Simulation summary

| formula | case | functional | remark | work of adhesion (between the lower Rh and the TiN) [J/m²] |
|---|---|---|---|---|
| N-terminated rock-salt TiN(111) barrier layer of 3 atomic planes between fcc Rh(111) leads | bottom layer first, near-coincidence cell with 9, 7 and 9 surface unit cells, strain no more than 1.2%, twist angles between neighbouring crystals' close-packed directions θ_1 = 19°, θ_2 = 19°, parallel lead orientations (no twin) | RPBE | the same calculation in r2SCAN missed its lab check; an idealized interface | 1.75 |